First-principles data

| Crystal | System | Method | Remark | Activation free energy from the separated reactants to the first transition state (Si–O bond formation) at 25 °C [kJ/mol] |
|---|---|---|---|---|
| the aqueous cleavage of the Si-O bond of SiF3-OSi(CH3)3 (a cluster model of a silylated oxide or low-k film) by water | 3 further explicit waters, in pure water, associative path | LC-ωPBE-D3(BJ)/SMD//B3LYP-D4 | this method missed its lab check; no saddle was found, so a constrained structure stands in for it | 33.3 |